We ran HSE06 hybrid DFT on the vacancy-Li pair (Vac_O–Li_Ga) in monoclinic Ga2O3 (3 Ga around the O site (mean 1.91 Å) and 6 O around the Ga site (mean 2.00 Å), M = 1 μ_B for charge -1, 0 μ_B for charge -2, charge -2 in its metastable form) (remark: one charge is never the lowest (negative U); such barriers missed their lab check, and real ones can be far lower) and found that its classical electron-capture energy barrier from the crossing of the configuration-coordinate curves, initial charge -1 is 0.13 eV and its Marcus activation energy for electron capture by the defect in charge state -1 is 0.12 eV. When C on O's site next to a vacancy of O in α-Al2O3 (space group R-3c) (net spin 1 μB at charge +1 and 0 μB at charge 0, in a metastable form at charge +1) is calculated with r2SCAN meta-GGA (remark: such barriers missed their lab check, and real ones can be far lower), the classical electron-capture energy barrier from the crossing of the configuration-coordinate curves, initial charge +1 is 1.63 eV, the Marcus activation energy for electron capture by the defect in charge state +1 is 1.41 eV, the classical thermal barrier for hole capture from the 1D configuration-coordinate model, starting charge state 0 is 0.86 eV and the activation barrier for capture of a hole at charge 0, Marcus model is 0.85 eV. When an O vacancy defect (Vac_O) in rutile O2Sn (space group P42/mnm, No. 136) (total magnetic moment 0 μB for q = +2 and 1 μB for q = +1) is calculated with DD-r2SCAN (remark: such barriers missed their lab check, and real ones can be far lower), the classical thermal barrier for hole capture from the 1D configuration-coordinate model, starting charge state +1 is 0.96 eV. We ran HISS on the N-In pair (N_i–In_Ga) in hexagonal GaN (total magnetic moment 1 μB for q = 0 and 0 μB for q = -1) (remark: the pair isn't bound at some charges; such barriers missed their lab check, and real ones can be far lower) and found that its classical electron-capture energy barrier from the crossing of the configuration-coordinate curves, initial charge 0 is 0.00 eV, its Marcus activation energy for electron capture by the defect in charge state 0 is 0.00 eV, its classical thermal barrier for hole capture from the 1D configuration-coordinate model, starting charge state -1 is 1.89 eV and its activation barrier for capture of a hole at charge -1, Marcus model is 1.20 eV.